Simulation summary

Task: estimate the harmonic transition-state theory on rev-vdW-DF2 result for cyclo[CCHCH(O)CHCH]_ad + O_ad → cyclo[CCCHCH(O)CH]_ad + OH_ad on the (100) surface of Ir (remark: this method missed its lab check on barriers).
Answer: log10 of the forward rate constant in site⁻¹ s⁻¹ at 200 °C and unit coverages 1.8, log10 of the forward rate constant in site⁻¹ s⁻¹ at 300 °C and unit coverages 3.8, log10 of the forward rate constant in site⁻¹ s⁻¹ at 400 °C and unit coverages 5.1 and log10 of the reverse rate coefficient in s⁻¹ per surface site at 300 °C, for unit coverages of the reacting species 2.9

Task: estimate the harmonic transition-state theory on RPBE//rev-vdW-DF2 result for the reaction Hdmap* → dmap* + H* on Al/Cu-terminated η2-CuAl(001) (axes b < c < a) (Hdmap: 1-dimethylamino-2-propanol, dmap: 1-dimethylamino-2-propoxide).
Answer: lg(k_fwd/s⁻¹) at 200 °C 9.8, lg(k_fwd/s⁻¹) at 300 °C 10.4, lg(k_fwd/s⁻¹) at 400 °C 10.7, log10 of the reverse rate coefficient in s⁻¹ per surface site at 300 °C, for unit coverages of the reacting species 1.1 and log10 of the probability of reaction per surface impingement from the gas at 300 °C -6.7

Q: What does harmonic transition-state theory on rev-vdW-DF2 give for cyclo[CCH2CH2CHCHCH2CHCH]_ad + O_ad → cyclo[CCH2CH2CHCCH2CHCH]_ad + OH_ad on the (100) surface of Rh (remark: this method missed its lab check on barriers)?
A: The log10 of the forward rate constant in site⁻¹ s⁻¹ at 200 °C and unit coverages is 1.4, the log10 of the forward rate constant in site⁻¹ s⁻¹ at 300 °C and unit coverages is 3.4, the log10 of the forward rate constant in site⁻¹ s⁻¹ at 400 °C and unit coverages is 4.9 and the log10 of the reverse rate coefficient in s⁻¹ per surface site at 300 °C, for unit coverages of the reacting species is 1.4.

Q: What does harmonic transition-state theory on rev-vdW-DF2 give for the splitting of SiH3N(CH3)2* into N(CH3)2* and SiH3* on the silicon-terminated (111) face of NiSi2 already carrying 8.7 adsorbed chlorine atoms per square nanometer (in-plane cell area 1.15 nm²) (remark: this method missed its lab check on clean surfaces' barriers; the surface itself rearranges; may be too fast, as any rise to the separated fragments isn't counted)?
A: The lg(k_fwd/s⁻¹) at 200 °C is -23.3, the lg(k_fwd/s⁻¹) at 300 °C is -17.5, the lg(k_fwd/s⁻¹) at 400 °C is -13.5 and the log10 of the reactive uptake coefficient at 300 °C, excluding site blocking by the layer is -30.7.

Task: estimate the harmonic transition-state theory on RPBE//rev-vdW-DF2 result for the reaction Ru(acac)2(CO)2* → Ru(acac)(CO)2* + acac* on Ru(10-15) precovered with 5.9 O per nm² (1.69 nm² cell, acac: acetylacetonate) (remark: the layer rearranges into a higher form than its reference, and a lower one may exist; the search may have missed a lower arrangement of the layer; DFT didn't follow the whole path; may be too fast, as any rise to the separated fragments isn't counted; the reactant is unbound in this method, so this means little).
Answer: lg(k_fwd/s⁻¹) at 200 °C 3.0, lg(k_fwd/s⁻¹) at 300 °C 4.9 and lg(k_fwd/s⁻¹) at 400 °C 6.3

Q: What does harmonic transition-state theory on optB88-vdW//rev-vdW-DF2 give for the surface reaction CH3N_ads → CH3_ads + N_ads on single-crystal Pt(111) (remark: the same calculation in rev-vdW-DF2 missed its lab check on barriers)?
A: The lg(k_fwd/s⁻¹) at 200 °C is -5.0, the lg(k_fwd/s⁻¹) at 300 °C is -1.8, the lg(k_fwd/s⁻¹) at 400 °C is 0.5 and the log10 of the reverse rate coefficient in s⁻¹ per surface site at 300 °C, for unit coverages of the reacting species is 0.2.

Task: estimate the harmonic transition-state theory on rev-vdW-DF2 result for the decomposition of surface-bound MoO2Br2 to surface-bound MoO2Br and Br on Mo(321) with 10.8 coadsorbed H atoms per nm² (in-plane cell area 1.11 nm²) (remark: this method missed its lab check on clean surfaces' barriers; it may split as it lands; a ligand has nearly left the adsorbed molecule; the layer rearranges into a higher form than its reference, and a lower one may exist; may be too fast, as any rise to the separated fragments isn't counted).
Answer: lg(k_fwd/s⁻¹) at 200 °C 10.5, lg(k_fwd/s⁻¹) at 300 °C 10.8 and lg(k_fwd/s⁻¹) at 400 °C 11.0

Q: What does harmonic transition-state theory on optB88-vdW//rev-vdW-DF2 give for the surface reaction CHCO_ads → CH_ads + CO_ads at the Al/Ru-terminated (110) surface of RuAl (remark: the same calculation in rev-vdW-DF2 missed its lab check on barriers)?
A: The lg(k_fwd/s⁻¹) at 200 °C is 9.5, the lg(k_fwd/s⁻¹) at 300 °C is 10.3, the lg(k_fwd/s⁻¹) at 400 °C is 10.8 and the log10 of the reverse rate coefficient in s⁻¹ per surface site at 300 °C, for unit coverages of the reacting species is -2.2.

Task: estimate the harmonic transition-state theory on r2SCAN+rVV10//rev-vdW-DF2 result for the reaction Al(CH2CHCH2)(N(CH3)2)2* → Al(N(CH3)2)2* + CH2CHCH2* on Al-terminated Ni2Al3(10-11) (remark: the same calculation in rev-vdW-DF2 missed its lab check on barriers; the barrier may be too low, as DFT didn't follow the whole path; the barrier may be far too high, as the path may not begin at the reactant's lowest pose).
Answer: lg(k_fwd/s⁻¹) at 200 °C 6.1, lg(k_fwd/s⁻¹) at 300 °C 7.5, lg(k_fwd/s⁻¹) at 400 °C 8.5, log10 of the reverse rate coefficient in s⁻¹ per surface site at 300 °C, for unit coverages of the reacting species 4.1 and log10 of the probability of reaction per surface impingement from the gas at 300 °C 0.0

Q: What does harmonic transition-state theory on r2SCAN+rVV10//rev-vdW-DF2 give for the reaction Hf(CpH)(NH2)* → Hf(CpH)* + NH2* on Hf/N-terminated HfN(100) (remark: the same calculation in rev-vdW-DF2 missed its lab check on barriers)?
A: The lg(k_fwd/s⁻¹) at 200 °C is -1.1, the lg(k_fwd/s⁻¹) at 300 °C is 1.4, the lg(k_fwd/s⁻¹) at 400 °C is 3.1 and the log10 of the reverse rate coefficient in s⁻¹ per surface site at 300 °C, for unit coverages of the reacting species is 11.0.

Q: What does harmonic transition-state theory on optB88-vdW//rev-vdW-DF2 give for the reaction TiCpCl3* → TiCpCl2* + Cl* on Si/Ti-terminated C54-TiSi2(131) (axes a < b < c) (remark: the same calculation in rev-vdW-DF2 missed its lab check on barriers; the barrier may be too low, as DFT didn't follow the whole path; it probably has a faster way to split)?
A: The lg(k_fwd/s⁻¹) at 200 °C is 12.0, the lg(k_fwd/s⁻¹) at 300 °C is 12.0, the lg(k_fwd/s⁻¹) at 400 °C is 12.1, the log10 of the reverse rate coefficient in s⁻¹ per surface site at 300 °C, for unit coverages of the reacting species is -1.5 and the log10 of the probability of reaction per surface impingement from the gas at 300 °C is 0.0.

Task: estimate the harmonic transition-state theory on RPBE//rev-vdW-DF2 result for the reaction Ni(tmeda)Cl2* + Al(C2H5)3* → Ni(tmeda)Cl* + Al(C2H5)3Cl* on Al-terminated NiAl(100) (tmeda: tetramethylethylenediamine) (remark: the barrier may be far too high, as the path may not begin at the reactant's lowest pose).
Answer: log10 of the forward rate constant in site⁻¹ s⁻¹ at 200 °C and unit coverages 5.7, log10 of the forward rate constant in site⁻¹ s⁻¹ at 300 °C and unit coverages 7.0, log10 of the forward rate constant in site⁻¹ s⁻¹ at 400 °C and unit coverages 7.9 and log10 of the reverse rate coefficient in s⁻¹ per surface site at 300 °C, for unit coverages of the reacting species 2.9

Q: What does harmonic transition-state theory on rev-vdW-DF2 give for the decomposition of chemisorbed or physisorbed CH3C(CH3)NCCHN to surface-bound CH3C(CH2)NCCHN and H on Co/Si-terminated CoSi2(110) (remark: this method missed its lab check on barriers)?
A: The lg(k_fwd/s⁻¹) at 200 °C is 2.3, the lg(k_fwd/s⁻¹) at 300 °C is 4.0, the lg(k_fwd/s⁻¹) at 400 °C is 5.2 and the log10 of the reverse rate coefficient in s⁻¹ per surface site at 300 °C, for unit coverages of the reacting species is 6.9.

Task: estimate the harmonic transition-state theory on rev-vdW-DF2 result for the reaction CCCC(CF)O* → CCCC(C)O* + F* on Al/Cu-terminated θ-CuAl2(101) (remark: this method missed its lab check on barriers; the surface itself rearranges; the barrier may be far too high, as the top wasn't joined to the reactant; no saddle, as the path falls straight to the products).
Answer: lg(k_fwd/s⁻¹) at 200 °C 6.2, lg(k_fwd/s⁻¹) at 300 °C 7.4 and lg(k_fwd/s⁻¹) at 400 °C 8.3